According to rev-vdW-DF2//r²SCAN+rVV10, the etch step (*O)SiF3 + HF(g) + HF(g) → *OH + HF(g) + SiF4(g) (HF breaking the last Si-O back bond, with a second HF as the proton's relay; once the site has reacted with 2 HF) on α-cristobalite SiO2(101) with 4.9 NH2 per nm² (1.63 nm² cell) (remark: r2SCAN+rVV10 missed its lab check on barriers; a higher saddle may lie on the way; a lower path may exist; a proton is already shared or passed in the adsorbed state; other bonds change too; the surface is metastable, as it has a lower form) has an E_act (adsorbed reactants → TS) of 1.87 eV.
At the HSE06 level, C on O's site next to a vacancy of O in HfO2 (Pca21) (charge +3, spin 1/2, on the O site with 3 Hf at a mean 2.10 Å and the O site with 4 Hf at a mean 2.18 Å, about C1 symmetry, nucleus: O with 3 Hf at 2.03 to 2.14 Å, 2.66 Å from the atom with the most spin) (remark: the electron may be partly the host's own) shows an isotropic part of the ¹⁷O hyperfine tensor of -16.2 MHz, a ¹⁷O anisotropic hfi parameter (A∥ − a)/2 of -5.33 MHz, a quadrupolar coupling constant χ of oxygen-17 of 1.96 MHz, an EFG asymmetry parameter η of 0.40, a Voronoi atomic spin population ρ of 0.038 electrons and an atomic s spin population ρs (PAW sphere) of 0.002 electrons.